| Formula | Space group | Case | observed | Method | Remark | Result |
|---|---|---|---|---|---|---|
| NbMoS4 | P-3m1 | As substitutional on S (site 2 of 4), doped with 4.17% arsenic | - | GFN1-xTB (tight binding) | doubtful: it relaxed to a cell whose proportions differ from the given one's by over 8% | mean density of states in a window of roughly ±0.4 eV centred on EF 0.578 states/eV per atom |
| CaCd3Si | P4/nmm | - | - | PBE | - | mean density of states in a window of roughly ±0.4 eV centred on EF 0.374 states/eV per atom |
| ordered Ta0.5Nb0.5C | P1 | Mo substitutional on Nb (site 2 of 3), on 1 of 6 sublattice sites | - | revPBE | - | mean density of states in a window of roughly ±0.4 eV centred on EF 0.332 states/eV per atom |
| PdNiGe2 | Pmn21 | - | - | PBEsol | - | mean density of states in a window of roughly ±0.4 eV centred on EF 0.321 states/eV per atom |
| HfZr3C3N | R3m | - | - | PBE | - | mean density of states in a window of roughly ±0.4 eV centred on EF 0.162 states/eV per atom |
| Ta2CuS4 | P3m1 | Br substitutional on S (site 3 of 4), on 1 of 16 sublattice sites | - | PBEsol | doubtful | mean density of states in a window of roughly ±0.4 eV centred on EF 0.270 states/eV per atom |
| Li5ScN2Te | P4/mmm | Co substitutional on Sc, on 1 of 4 sublattice sites | - | LDA | - | mean density of states in a window of roughly ±0.4 eV centred on EF 0.178 states/eV per atom; spin polarization near the Fermi level -17.36 %; total magnetic moment per cell 3.642 μB; largest single-site spin moment (m_max) 2.034 μB |
| Pt2Al3 | P-3m1 | Ge substituting for Al (11-fold site), 1 in 18 | - | PBE | - | mean density of states in a window of roughly ±0.4 eV centred on EF 0.190 states/eV per atom |
| MoTe2 | P2_1/m | In substitutional on Mo (site 1 of 2), doped with 25% indium | - | rev-vdW-DF2 | - | mean density of states in a window of roughly ±0.4 eV centred on EF 0.521 states/eV per atom |
| rock salt AlAs | - | neutral antisite As on the Al sublattice, 54-atom supercell | - | LAK | - | mean density of states in a window of roughly ±0.4 eV centred on EF 0.324 states/eV per atom |
| Zr5C2N3 | R-3m | Hf substitutional on Zr (next to 6 N), doped with 20% hafnium | - | r2SCAN | - | mean density of states in a window of roughly ±0.4 eV centred on EF 0.238 states/eV per atom |
| ZrCuSi2 | P4/nmm | - | - | PBEsol | - | mean density of states in a window of roughly ±0.4 eV centred on EF 0.394 states/eV per atom |
| Fe2O3 | R-3c | - | Fe2O3 (α, R-3c): ordered moment 4.9 μB (for Fe) | r²SCAN+rVV10 | - | mean density of states in a window of roughly ±0.4 eV centred on EF 0.828 states/eV per atom; spin polarization near the Fermi level -27.11 %; largest single-site spin moment (m_max) 3.043 μB |
| Hf3S2Se3Te | P3m1 | - | - | optB88-vdW | - | mean density of states in a window of roughly ±0.4 eV centred on EF 0.140 states/eV per atom |
| TaSiAs | P4/nmm | under +1% of biaxial strain in the (001) plane | - | SCAN | - | mean density of states in a window of roughly ±0.4 eV centred on EF 0.227 states/eV per atom |
| AgCuAl2 | R3m | - | - | PW91 | - | mean density of states in a window of roughly ±0.4 eV centred on EF 0.318 states/eV per atom |
| ordered HfTa1.5Nb1.5C4 | Cm | O substitutional on C (site 1 of 8), doped with 12.5% oxygen | - | PBEsol | - | mean density of states in a window of roughly ±0.4 eV centred on EF 0.303 states/eV per atom |
| W | Im-3m | Ti substituting for W, 1 in 32 | - | r²SCAN+SOC | - | mean density of states in a window of roughly ±0.4 eV centred on EF 0.370 states/eV per atom |
| ordered SnSi1.5Ge0.5C2 | Cm | - | - | LDA | - | mean density of states in a window of roughly ±0.4 eV centred on EF 0.101 states/eV per atom |
| WMoAl10 | P312 | - | - | r2SCAN | - | mean density of states in a window of roughly ±0.4 eV centred on EF 0.179 states/eV per atom |
| HfCoSi | Imm2 | neutral Co self-interstitial, 24-atom supercell, -0.75% in-plane biaxial strain, (110)-oriented in the ordered crystal's frame | - | vdW-DF-C09 | doubtful | mean density of states in a window of roughly ±0.4 eV centred on EF 0.770 states/eV per atom |
| AuTl2 | I4/mcm | Pb substitutional on Tl, doped with 6.25% lead | - | PW91 | - | mean density of states in a window of roughly ±0.4 eV centred on EF 0.442 states/eV per atom |
| Fe3NiS4 | - | two-dimensional (2D) nanosheet | - | r2SCAN | doubtful | mean density of states in a window of roughly ±0.4 eV centred on EF 0.602 states/eV per atom |
| MnFeCoNi5 | P4/mmm | neutral Co-on-Ni antisite (next to 4 Mn and 8 Ni), 32-atom cell | - | r²SCAN+rVV10 | - | mean density of states in a window of roughly ±0.4 eV centred on EF 0.589 states/eV per atom; spin polarization near the Fermi level -45.37 %; total magnetic moment per cell 47.44 μB; largest single-site spin moment (m_max) 3.435 μB |